| Compound | Space group | System | Method | Remark | Result | lab value |
|---|---|---|---|---|---|---|
| In3GaP3Sb | Pm | V(P) (q = 0) (next to 4 In), 32-atom host supercell | GGA-PBEsol | doubtful | net spin magnetisation per cell 0.302 μB; maximum local spin moment 0.029 μB | - |
| 4H-SiC (10-10) | P63mc | 10.7 Å film with H-terminated surfaces | HSE06@PBE | - | computed smallest direct gap 3.569 eV | bulk SiC (cubic, F-43m): smallest direct gap = 6.0 eV (300 K) |
| Ti2PtNiSi2 | Pmn21 | V(Si) (q = 0) (next to 3 Ni, 1 Pt and 5 Ti), 24-atom host supercell | GGA-PBEsol | - | electronic density of states near the Fermi level (within about 0.4 eV) 0.665 states/eV per atom | - |
| SnSSe | P63mc | sheet, 4 layers | DFT-LDA | doubtful | conduction band minimum below the vacuum level 6.0 eV | - |
| AgCuAl2O4 | P-6m2 | O(i) (q = 0), 32-atom host supercell | PBE+D3 | - | computed largest eigenvalue gap in the neighborhood of the Fermi level 0.348 eV; computed energy gap between occupied and unoccupied states 0.000 eV | - |
| MgCuAl2 | Cmcm | Li substituting for Cu, 25% Li | r²SCAN | - | electronic density of states near the Fermi level (within about 0.4 eV) 0.257 states/eV per atom | - |
| Ti2Pt2SiGe | P-4m2 | V(Pt) (q = 0) (next to 4 Ge and 4 Ti), 24-atom host supercell, chemical potentials taken from the elemental phases | LAK | doubtful: it includes the strain energy of another functional's geometry | formation energy E_f 2.8 eV | - |
| SnSi5C6 | P3m1 | Sn(Si) (q = 0) (site 1 of 5), 48-atom host supercell, chemical potentials taken from the elemental phases | PET-OMat-S (machine-learned potential) | - | formation energy E_f 2.6 eV | - |
| 2H-ZnS | - | V(Zn) (q = 0), -0.5% biaxial (0001) strain, 36-atom supercell, Zn-rich conditions | RPBE | doubtful: it includes the strain energy of another functional's geometry | formation energy E_f 3.9 eV | - |
| CoB (100) | Pnma | thickness t = 5.1 Å | DFT-LDA | doubtful: it includes the strain energy of another functional's geometry | surface energy 3.9 J/m2 | - |
| Cd5Se4Te | I-4m2 | (100) surface, 8.9 Å film | MACE-MPA-0 (machine-learned potential) | - | surface energy 0.2 J/m2 | - |
| TaAsO (010) | P21/c | thickness t = 5.6 Å | GGA-PBEsol | - | conduction band minimum below the vacuum level 4.6 eV | - |